Compound; Symmetry; Functional; Remark; Result
Cd1 Hg3 Se3 Te1; Cm; PET-OMAD-S (machine-learned potential); -; "shear modulus (Hill average) 12.70 GPa; Young's modulus (Hill average) 34.91 GPa; highest zone-centre vibration of the computed cell 176.5 cm⁻¹; Poisson's ratio (Hill average) 0.375; longitudinal speed of sound in a polycrystal 2.917 km/s; transverse speed of sound in a polycrystal 1.306 km/s"
Al1 Ga1 N3 Sc1; I4mm; PET-OMAD-S (machine-learned potential); -; "shear modulus (Hill average) 149.4 GPa; Young's modulus (Hill average) 363.2 GPa; elastic constant C11 426.2 GPa; elastic constant C12 36.47 GPa; elastic constant C13 158.3 GPa; elastic constant C33 366.7 GPa"
Ba2 Lu1 O6 P1; Fm-3m; PET-OMat-S (machine-learned potential); -; "shear modulus (Hill average) 96.73 GPa; Young's modulus (Hill average) 240.3 GPa; elastic constant C11 259.1 GPa; elastic constant C12 103.2 GPa; elastic constant C44 111.8 GPa; Poisson's ratio (Hill average) 0.242"
Ca1 Mo1 S4; I41/a; PET-OMAD-S (machine-learned potential); -; "shear modulus (Hill average) 14.75 GPa; Young's modulus (Hill average) 39.61 GPa; elastic constant C11 67.49 GPa; elastic constant C12 32.80 GPa; elastic constant C13 32.34 GPa; elastic constant C33 51.79 GPa"
LiNbO3-type MgTiO3; R3c; PET-OMAD-S+D3(BJ) (machine-learned potential); -; "shear modulus (Hill average) 84.67 GPa; Young's modulus (Hill average) 219.4 GPa; elastic constant C11 322.3 GPa; elastic constant C12 139.2 GPa; elastic constant C13 106.8 GPa; elastic constant C33 272.3 GPa"
Cs2 Mg2 S4 Sr1; C2/m; SevenNet-l3i5 (machine-learned potential); -; "shear modulus (Hill average) 12.68 GPa; Young's modulus (Hill average) 32.30 GPa; Poisson's ratio (Hill average) 0.273; longitudinal speed of sound in a polycrystal 3.574 km/s; transverse speed of sound in a polycrystal 1.996 km/s; elastic Debye temperature 211.2 K"
In4AlAsSb4; R3m; PET-OMat-S (machine-learned potential); -; "shear modulus (Hill average) 19.29 GPa; Young's modulus (Hill average) 49.83 GPa; elastic constant C11 70.60 GPa; elastic constant C12 27.84 GPa; elastic constant C13 21.60 GPa; elastic constant C33 75.91 GPa"
As1 K2 Li1; R3m; PET-OMat-S (machine-learned potential); doubtful: it relaxed to a cell whose proportions differ from the given one's by over 8%; "shear modulus (Hill average) 7.61 GPa; Young's modulus (Hill average) 18.00 GPa; elastic constant C11 34.55 GPa; elastic constant C12 9.58 GPa; elastic constant C13 2.86 GPa; elastic constant C33 8.04 GPa"
B4N3P; Pm; PET-MAD-S 1.6+D3(BJ) (machine-learned potential); -; "shear modulus (Hill average) 247.8 GPa; Young's modulus (Hill average) 570.8 GPa; Poisson's ratio (Hill average) 0.152; Vickers hardness (empirical estimate) 37.43 GPa; longitudinal speed of sound in a polycrystal 13.49 km/s; transverse speed of sound in a polycrystal 8.644 km/s"
Hg3 S5 Se1 Zn3; P3m1; PET-OMAD-S (machine-learned potential); -; "shear modulus (Hill average) 21.67 GPa; Young's modulus (Hill average) 58.38 GPa; elastic constant C11 89.27 GPa; elastic constant C12 50.17 GPa; elastic constant C13 44.44 GPa; elastic constant C33 117.2 GPa"
Au1 Mn1 Pt6; Fm-3m; PET-OMat-S (machine-learned potential); not the ground state; "shear modulus (Hill average) 45.79 GPa; Young's modulus (Hill average) 126.6 GPa; elastic constant C11 213.0 GPa; elastic constant C12 161.5 GPa; elastic constant C44 67.29 GPa; Poisson's ratio (Hill average) 0.382"
Ba2 Hg1 Ni1; R3m; PET-OMat-S (machine-learned potential); -; "shear modulus (Hill average) 3.79 GPa; Young's modulus (Hill average) 10.68 GPa; elastic constant C11 35.49 GPa; elastic constant C12 23.27 GPa; elastic constant C13 9.77 GPa; elastic constant C33 24.71 GPa"
O1 Pb2 Sn1 Sr1; P4/mmm; MACE-MPA-0 (machine-learned potential); -; "shear modulus (Hill average) 22.03 GPa; Young's modulus (Hill average) 58.11 GPa; highest zone-centre vibration of the computed cell 304.7 cm⁻¹; Poisson's ratio (Hill average) 0.319; longitudinal speed of sound in a polycrystal 3.185 km/s; transverse speed of sound in a polycrystal 1.642 km/s"
P4 Se3 Ta4 Te1; C2; PET-MAD-S 1.6 (machine-learned potential); -; "shear modulus (Hill average) 73.27 GPa; Young's modulus (Hill average) 179.4 GPa; highest zone-centre vibration of the computed cell 354.2 cm⁻¹; energy of mixing from TaPSe and TaPTe in the Immm structure 14.85 meV/atom; Poisson's ratio (Hill average) 0.224; longitudinal speed of sound in a polycrystal 4.691 km/s"
Ba1 Bi1 O6 Sb1; P312; GGA-PBEsol; -; "shear modulus (Hill average) 35.28 GPa; Young's modulus (Hill average) 92.69 GPa; elastic constant C11 175.6 GPa; elastic constant C12 91.31 GPa; elastic constant C13 46.73 GPa"
In2Se5; I4/m; PET-OMAD-S (machine-learned potential); -; "shear modulus (Hill average) 19.48 GPa; Young's modulus (Hill average) 44.94 GPa; elastic constant C11 51.96 GPa; elastic constant C12 -2.22 GPa; elastic constant C13 7.21 GPa; elastic constant C33 71.47 GPa"